DFT results

Formula, Symmetry, System, Method, Result, lab value
CrSi3, P2_1/m, -, r2SCAN meta-GGA, density 4.05 g/cm³; energy above competing phases 92 meV/atom; cohesive energy 4.48 eV/atom; states at Fermi level 0.05 per eV per atom, -
beta-tin, -, -, r2SCAN meta-GGA, density 7.15 g/cm³; energy above competing phases 126 meV/atom; cohesive energy 3.13 eV/atom; states at Fermi level 0.44 per eV per atom, "density = 7.3 g/cm³ (white tin (β, body-centred tetragonal)), cohesive energy = 3.12 eV per atom (sublimation energy)"
SrCdAlF7, P2_1/c, -, r2SCAN meta-GGA, density 4.86 g/cm³; energy above competing phases 12 meV/atom; cohesive energy 4.84 eV/atom, -
SrLa4Ni2N5, I4/mmm, -, r2SCAN meta-GGA, density 6.56 g/cm³; energy above competing phases 36 meV/atom; cohesive energy 5.39 eV/atom; states at Fermi level 0.35 per eV per atom, -
CaSnNbN3, Cc, no spin, r2SCAN meta-GGA, density 4.21 g/cm³; cohesive energy 5.18 eV/atom, -
NaSrCd2GeBi, P21/m, -, r2SCAN meta-GGA, density 6.24 g/cm³; energy above competing phases 45 meV/atom; cohesive energy 2.31 eV/atom; states at Fermi level 0.01 per eV per atom, -
In2NbO3, P-1, -, r2SCAN meta-GGA, density 6.37 g/cm³; energy above competing phases 28 meV/atom; cohesive energy 5.23 eV/atom; states at Fermi level 0.15 per eV per atom, -
copper disulfide (CuS2), C2/m, -, r2SCAN+rVV10, density 4.31 g/cm³; energy above competing phases 23 meV/atom; cohesive energy 3.62 eV/atom; states at Fermi level 0.42 per eV per atom, "CuS2 (pyrite type, Pa-3): density = 4.24 g/cm³"
GaSnTaO6, P-1, -, r2SCAN+rVV10, density 7.78 g/cm³; energy above competing phases 21 meV/atom; cohesive energy 6.01 eV/atom, -
InRuO3, P31c, -, r2SCAN+rVV10, density 7.58 g/cm³; energy above competing phases 149 meV/atom; cohesive energy 4.94 eV/atom; states at Fermi level 0.06 per eV per atom, -
TiCu3Si3, Amm2, -, r2SCAN meta-GGA, density 6.03 g/cm³; energy above competing phases 24 meV/atom; cohesive energy 4.59 eV/atom; states at Fermi level 0.23 per eV per atom, -
LiBeP, P4/nmm, -, r2SCAN meta-GGA, density 1.99 g/cm³; energy above competing phases -127 meV/atom; cohesive energy 3.59 eV/atom, density = 1.98 g/cm³ (anti-PbFCl type)
O3-NaRhO2, R-3m, -, r2SCAN meta-GGA, density 6.10 g/cm³; cohesive energy 4.40 eV/atom, -
Ta2Mn3Fe, Cmcm, -, r2SCAN meta-GGA, density 11.88 g/cm³; cohesive energy 5.12 eV/atom; states at Fermi level 0.73 per eV per atom, -
GaAl2MoTe6, P1, -, r2SCAN+rVV10, density 5.37 g/cm³; energy above competing phases 50 meV/atom; cohesive energy 3.54 eV/atom; states at Fermi level 0.03 per eV per atom, -
AgAlTi2O6, C2/m, -, r2SCAN meta-GGA, density 4.99 g/cm³; energy above competing phases 29 meV/atom; cohesive energy 6.13 eV/atom, -
Mn3InAl5, P4/nmm, -, r2SCAN meta-GGA, density 4.93 g/cm³; energy above competing phases 45 meV/atom; states at Fermi level 0.38 per eV per atom, -
Y2CoSe4, Fd-3m, -, r2SCAN+rVV10, density 4.99 g/cm³; cohesive energy 5.07 eV/atom, -
Sc3WO6, Ia-3, -, r2SCAN+U, density 5.73 g/cm³; energy above competing phases 68 meV/atom, -
Zr2TiN4, Amm2, -, r2SCAN meta-GGA, density 6.00 g/cm³; energy above competing phases 47 meV/atom; cohesive energy 6.76 eV/atom; states at Fermi level 0.03 per eV per atom, -
LaAlAs2, P2_1/c, -, r2SCAN+rVV10, density 4.94 g/cm³; cohesive energy 4.61 eV/atom, -
Cu2MnIn2V4O16, C2/m, -, r2SCAN+U, density 4.78 g/cm³; energy above competing phases 64 meV/atom, -
Ba4Mn2TaSbO11F, I4mm, -, r2SCAN meta-GGA, density 7.03 g/cm³; energy above competing phases 11 meV/atom; cohesive energy 5.68 eV/atom; states at Fermi level 0.11 per eV per atom, -
BaMg2Sn, P4/nmm, -, r2SCAN meta-GGA, density 4.13 g/cm³; energy above competing phases 52 meV/atom; cohesive energy 2.65 eV/atom; states at Fermi level 0.33 per eV per atom, -